* monoclinic Sn2HfGeSb4 (Cm): GGA-PBE E_form 0.2 eV/atom
* tetragonal AuGaBi2 (P4/mmm): GGA-PBE E_form 0.1 eV/atom
* tetragonal TaSbO5 (I4mm): LAK (remark: doubtful: it includes the strain energy of another functional's geometry) E_form -2.2 eV/atom
* rhombohedral CdFeSeTe (R3m): GGA-PBE (remark: not the ground state; doubtful: it includes the strain energy of another functional's geometry) E_form 0.0 eV/atom
* monoclinic GaInN2 (Cm): PBE+D4 (remark: doubtful: it includes the strain energy of another functional's geometry) E_form -0.2 eV/atom
* HfWSi4 (C2/m): r²SCAN (remark: doubtful: it includes the strain energy of another functional's geometry) E_form -0.3 eV/atom
* rhombohedral Tl2Ga2Se3Te (R3m): PBE+D3(BJ) E_form -0.2 eV/atom
* monoclinic Sn3Se2O4 (C2): DFT-LDA (remark: doubtful: it includes the strain energy of another functional's geometry) E_form -1.0 eV/atom
* tetragonal Ta5Si3, initially I4/mcm: MACE-MPA-0 (machine-learned potential) E_form -0.6 eV/atom; vs measured: formation enthalpy -76 kcal/mol (298 K)
* monoclinic ZrSi5C5Sn (Cm): PET-OMat-S (machine-learned potential) E_form 0.1 eV/atom
* orthorhombic YCoC2 (Amm2): PET-OMat-S (machine-learned potential) E_form -0.4 eV/atom
* VNbCSi (R3m): MACE-MPA-0 (machine-learned potential) E_form -0.5 eV/atom
* rhombohedral PbSiBi2 (R3m): DFT-LDA E_form 0.3 eV/atom
* triclinic CuH4CoO4 (P-1): rVV10 E_form -0.9 eV/atom
* monoclinic Gd3FeSi3 (C2/m): PBE+U E_form -0.7 eV/atom
* trigonal NbWAl10 (P312): GGA-PBEsol E_form -0.2 eV/atom